{"formula": "a shorted capacitor of wurtzite Al0.75Y0.25N (0001) between Hf-ended HfN(111) electrodes", "case": "8 cation planes thick, ordered alloy with zigzag chains of the rarer cation, rock-salt HfN strained to fit the film, abrupt single-domain model, planes counted from the interface that the polarization points away from", "xc": "r2SCAN+rVV10", "remark": "not checked against measurements", "PDOS of cation plane 7 at the Fermi level [per eV per cation]": 0.0083, "PDOS of cation plane 8 at the Fermi level [per eV per cation]": 0.062}
{"formula": "shorted MIM capacitor with a wurtzite Al₀.₈₆B₀.₁₄N(0001) dielectric and W(111) electrodes", "case": "8 cation planes thick, ordered alloy with zigzag chains of the rarer cation, bcc W strained to fit the film, abrupt single-domain model, planes counted from the interface that the polarization points away from", "xc": "r2SCAN+rVV10", "remark": "not checked against measurements", "PDOS of cation plane 7 at the Fermi level [per eV per cation]": 0.0041, "PDOS of cation plane 8 at the Fermi level [per eV per cation]": 0.033}
{"formula": "ferroelectric o-phase (Pca21) Hf₀.₅Zr₀.₅O₂ (001) layer between two grounded W (110) contacts", "case": "8 cation layers thick, ordered cation sublattice, bcc W matched to the film's in-plane cell, single-domain model with abrupt interfaces, polarization taken relative to cubic fluorite, polarization pointing upward, one added H between cation layers 5 and 6 from the bottom, 1 H per 79 Å², neutral supercell, layer indices from the interface at the tail of P", "xc": "r2SCAN+rVV10", "remark": "not checked against measurements", "PDOS of cation plane 7 at the Fermi level [per eV per cation]": 0.0081, "PDOS of cation plane 8 at the Fermi level [per eV per cation]": 0.22}
{"formula": "capacitor at V = 0 (film: wurtzite Al₀.₈₆Sc₀.₁₄N (0001), both electrodes: NbN (111) with Nb termination)", "case": "NbN in the rock-salt structure constrained to the film's in-plane cell, ordered alloy 8 cationic layers thick with minority cations along zigzag chains, one domain, sharp interfaces, polarization directed away from the electrode next to the first layer", "xc": "r2SCAN+rVV10", "remark": "not checked against measurements", "PDOS of cation plane 7 at the Fermi level [per eV per cation]": 0.0053, "PDOS of cation plane 8 at the Fermi level [per eV per cation]": 0.024}
{"formula": "capacitor at V = 0 (film: wurtzite Ga₀.₆₇Sc₀.₃₃N (0001), both electrodes: NiSi₂ (111) with Si termination)", "case": "8 cation planes thick, ordered alloy with zigzag chains of the rarer cation, fluorite-type NiSi2 strained to fit the film, abrupt single-domain model, planes counted from the interface that the polarization points away from", "xc": "r2SCAN+rVV10", "remark": "not checked against measurements", "PDOS of cation plane 7 at the Fermi level [per eV per cation]": 0.0087, "PDOS of cation plane 8 at the Fermi level [per eV per cation]": 0.056}
{"formula": "capacitor at V = 0 (film: wurtzite AlN (0001), both electrodes: RuO₂ (101) with O termination)", "case": "8 cation planes thick, rutile RuO2 strained to fit the film, single domain, polarized from bottom to top, with one N vacancy in the outermost layer at the bottom interface, one per 50 Å², neutral cell, planes counted from the interface that the polarization points away from", "xc": "r2SCAN+rVV10", "remark": "not checked against measurements; an electrode reconstructed; the defect may be spread over several sites", "PDOS of cation plane 7 at the Fermi level [per eV per cation]": 0.0017, "PDOS of cation plane 8 at the Fermi level [per eV per cation]": 0.014}
{"formula": "shorted MIM capacitor with a wurtzite Al₀.₆₇Sc₀.₃₃N(0001) dielectric and Pt(111) electrodes", "case": "8 cation planes thick, ordered alloy with zigzag chains of the rarer cation, fcc Pt strained to fit the film, abrupt single-domain model, polarized from bottom to top, with one added H atom in the layer of cation plane 7 from the bottom, one per 55 Å², neutral cell, planes counted from the interface that the polarization points away from", "xc": "r2SCAN+rVV10", "remark": "not checked against measurements", "PDOS of cation plane 7 at the Fermi level [per eV per cation]": 0.0061, "PDOS of cation plane 8 at the Fermi level [per eV per cation]": 0.018}
{"formula": "ferroelectric o-phase (Pca21) Hf₀.₅Zr₀.₅O₂ (001) layer between two grounded Mo (110) contacts", "case": "8 cation planes thick, ordered alloy, bcc Mo strained to fit the film, abrupt single-domain model, polarization counted from cubic fluorite, with Zr in place of all the outermost cations at its top interface, polarized toward the top interface, planes counted from the interface that the polarization points away from", "xc": "r2SCAN+rVV10", "remark": "not checked against measurements", "PDOS of cation plane 7 at the Fermi level [per eV per cation]": 0.0067, "PDOS of cation plane 8 at the Fermi level [per eV per cation]": 0.14}
{"formula": "NiAl(001)/PbZr₀.₅Ti₀.₅O₃(001)/NiAl(001) capacitor (P4mm film, Ni-terminated electrodes) under short-circuit boundary conditions", "case": "16 cation planes thick, ending in (Zr,Ti)O2 below and PbO above, ordered alloy, CsCl-type NiAl strained to fit the film, abrupt single-domain model, polarized away from the top interface, planes counted from the interface that the polarization points away from", "xc": "r2SCAN+rVV10", "remark": "not checked against measurements", "PDOS of cation plane 7 at the Fermi level [per eV per cation]": 2.7e-06, "PDOS of cation plane 8 at the Fermi level [per eV per cation]": 1.5e-06, "PDOS of cation plane 9 at the Fermi level [per eV per cation]": 1.2e-06, "PDOS of cation plane 10 at the Fermi level [per eV per cation]": 1.5e-05, "PDOS of cation plane 11 at the Fermi level [per eV per cation]": 1.8e-05, "PDOS of cation plane 12 at the Fermi level [per eV per cation]": 0.00044}
{"formula": "short-circuited TaN(111)/Hf₀.₅Zr₀.₅O₂(001)/TaN(111) capacitor with a polar Pca2_1 film and Ta-terminated electrodes", "case": "8 cation planes thick, ordered alloy, rock-salt TaN strained to fit the film, abrupt single-domain model, polarization counted from cubic fluorite, with 1/2 O added for each outermost cation at its top interface, polarized away from the top interface, planes counted from the interface that the polarization points away from", "xc": "r2SCAN+rVV10", "remark": "not checked against measurements; an electrode reconstructed", "PDOS of cation plane 7 at the Fermi level [per eV per cation]": 0.0071, "PDOS of cation plane 8 at the Fermi level [per eV per cation]": 0.17}
{"formula": "a shorted capacitor of polar (Pca21) Hf0.5Zr0.5O2 (001) between Ti-ended TiN(111) electrodes", "case": "8 cation planes thick, ordered alloy, rock-salt TiN strained to fit the film, abrupt single-domain model, polarization counted from cubic fluorite, with Zr in place of all the outermost cations at its top interface, polarized toward the top interface, planes counted from the interface that the polarization points away from", "xc": "r2SCAN+rVV10", "remark": "not checked against measurements", "PDOS of cation plane 7 at the Fermi level [per eV per cation]": 0.074, "PDOS of cation plane 8 at the Fermi level [per eV per cation]": 0.40}
{"formula": "RhAl(001)/KNbO₃(001)/RhAl(001) capacitor (P4mm film, Rh-terminated electrodes) under short-circuit boundary conditions", "case": "16 cation planes thick, NbO₂ bottom and KO top terminations, RhAl electrodes in the CsCl structure coherently strained to the film, atomically sharp monodomain model, upward polarization (toward the top interface), layer index counted from the interface P points away from", "xc": "r2SCAN+rVV10", "remark": "not checked against measurements; the electrode is strained by up to 5.6%", "PDOS of cation plane 7 at the Fermi level [per eV per cation]": 0.0044, "PDOS of cation plane 8 at the Fermi level [per eV per cation]": 0.00011, "PDOS of cation plane 9 at the Fermi level [per eV per cation]": 0.0088, "PDOS of cation plane 10 at the Fermi level [per eV per cation]": 0.00020, "PDOS of cation plane 11 at the Fermi level [per eV per cation]": 0.015, "PDOS of cation plane 12 at the Fermi level [per eV per cation]": 0.00036}